DFT results

Crystal; Symmetry; System; Functional; Remark; Result
hexagonal ZrCr6Ge6(10-11) slab; P6/mmm; 11.5 Å thick layer; r2SCAN+rVV10; -; density of states within about 0.2 eV of the Fermi level 0.738 states/eV per atom
hexagonal ScAuIn; P-62m; neutral vacant Au site (next to 3 In and 6 Sc), 27 atoms/cell; HSE; -; density of states within about 0.4 eV of the Fermi level 0.291 states/eV per atom
tetragonal Ca2ZnNAs; P4/mmm; -; LDA; doubtful: it includes the strain energy of another functional's geometry; formation energy -0.98 eV/atom
rhombohedral ScZn2BiO6; R3; neutral vacant O site (site 2 of 2), 40 atoms/cell; r2SCAN50; -; "computed widest gap near the Fermi level 4.397 eV; computed gap between filled and empty levels 4.397 eV"
cubic ScNi; Pm-3m; -; HSE; -; "density of states within about 0.2 eV of the Fermi level 0.494 states/eV per atom; mean Fermi velocity 8.179 10⁵ m/s"
tetragonal TaVPt6; P4/mmm; -; r²SCAN; doubtful; "density of states within about 0.4 eV of the Fermi level 0.521 states/eV per atom; spin polarisation near the Fermi level 61.08 %"
Zr2ZnAl; -; film, in (100) orientation,, ~11 Å thick ({110} of the parent tetragonal lattice), outermost Al replaced by Tl; AM05; -; density of states within about 0.2 eV of the Fermi level 0.912 states/eV per atom
Ba3SrAu4Sn2; C2; -; r²SCAN; -; "density 8.508 g/cm³; mean distance to the nearest neighbour 3.074 Å; lattice constant a 8.092 Å; lattice constant b 9.493 Å; lattice constant c 8.110 Å; β of the conventional cell 107.2 °"